Q: What does PBEsol on r2SCAN geometries give for Pd diffusion via vacancies in cubic RuTi (space group Pm-3m) (on Ru's site, paired with a vacancy of Ru, rich limits set by the pure elements or spontaneous vacancies, ignoring other compounds) (remark: the same calculation in r2SCAN missed its lab check; an upper bound; diffusion in real samples may be far faster)?
A: The activation energy of diffusion with equilibrium vacancies (Ru-rich) is 6.63 eV and the activation energy of diffusion with equilibrium vacancies (Ti-rich) is 5.12 eV.

Task: estimate the RPBE on r2SCAN geometries result for Be migration by the vacancy mechanism in Os (space group P63/mmc) (on Os's site, paired with a vacancy of Os) (remark: the same calculation in r2SCAN missed its lab check on differences between solutes).
Answer: activation energy of diffusion with equilibrium vacancies 5.09 eV and activation energy of diffusion at a fixed vacancy concentration 2.02 eV

Q: What does RPBE on r2SCAN geometries give for In migration by the vacancy mechanism in TaN (space group P-6m2) (on N's site, paired with a vacancy of N, rich limits set by the pure elements or spontaneous vacancies, ignoring other compounds) (remark: the same calculation in r2SCAN missed its lab check; may not be converged with the cell's size; a structure wasn't relaxed in its final electronic state; diffusion in real samples may be far faster)?
A: The activation energy of diffusion with equilibrium vacancies (Ta-rich) is 5.19 eV and the activation energy of diffusion with equilibrium vacancies (N-rich) is 7.08 eV.